mBJ predicts that KInO$_2$ (R3m) has a computed minimum vertical band gap of 4.288 eV.
HSE06 gives HfZr$_2$Pd (P4/mmm) a density of states within about 0.2 eV of the Fermi energy of 0.752 states/eV per atom and a Fermi-surface average of v$_F$ of 3.773 10⁵ m/s.
HISS predicts that Sc$_2$Pd$_2$Zn (Immm) (lattice parameters set to Sc$_2$Ni$_2$Zn values) has a computed energy band gap of 0.00 eV.
PET-MAD-S 1.6 (machine-learned potential) gives SrYPt2 (Amm2) a bulk modulus B$_0$ of 67 GPa.